Compound & Symmetry & System & Theory & E$_{coh}$ [eV/atom] \\
\hline
rhombohedral KHBr$_{2}$ & No. 166 & - & AFQMC & 2.568 \\
BaSb & P-6m2 & - & AFQMC & 3.520 \\
KCN & Pmmn & - & AFQMC & 4.838 \\
tetragonal CO$_{2}$ & No. 136 & starting from the P41212 structure & AFQMC & 5.698 \\
rhombohedral CClN & No. 160 & - & AFQMC & 4.248 \\
Na2InH5 & P4/mmm & - & AFQMC & 2.007 \\
orthorhombic SnPbS$_{2}$ & No. 38 & - & AFQMC & 3.740 \\
rhombohedral COSe & No. 160 & - & AFQMC & 4.624 \\
Ba2Se3 & P-1 & - & AFQMC & 4.139 \\
trigonal Cu$_{2}$CaS$_{2}$ & No. 164 & - & AFQMC & 4.084 \\
monoclinic GeH$_{2}$Cl$_{2}$ & No. 12 & - & AFQMC & 2.763 \\
rhombohedral Sr$_{2}$AsI & No. 166 & - & AFQMC & 3.575 \\
tetragonal ordered Ba$_{0.5}$Ca$_{0.5}$O & No. 123 & - & AFQMC & 5.101 \\
monoclinic CS$_{2}$ & No. 15 & - & AFQMC & 4.198 \\
Na3P & Pm-3m & - & AFQMC & 2.026 \\
cubic ordered Sn$_{0.5}$Ge$_{2.5}$N$_{4}$ & No. 216 & - & AFQMC & 4.473 \\